Calculated properties

Formula  Space group  System  Theory  Remark  Result
GaN: GaN with 1 Mg, 2 O and 1 H added, and 1 N removed, in charge state −2, structure 14b570  -  -  r2SCAN  -  relative energy (starting structure = 0) -1.04 eV
Ca2Fe12P7  P-6  -  r2SCAN  the magnetic order is undecided  site magnetic moment (max.) 2.93 Bohr magnetons; saturation magnetic polarisation J_s 0.15 T; abs(P(E_F)) 21 %; E(lowest non-FM order) − E(FM) -54 meV per magnetic atom
OsZn2H6  P21/c  start: r²SCAN  GW (G₀W₀@r2SCAN)  -  computed band gap 3.03 eV
CsRbBa2F6  Cmcm  -  r2SCAN  -  crystal density 4.73 g/cm^3; cohesive energy per atom 4.65 eV per atom